Computed values

non-crystalline InGaZnO₄, In atom (bonded to 6 O at 2.06 to 2.54 Å), non-defective cell, melt-quench realization 2 by LAK on r2SCAN geometries (remark: such values missed their lab check, which had only other elements; a learned potential made the glass) => indium-115 quadrupolar coupling C_Q -295 MHz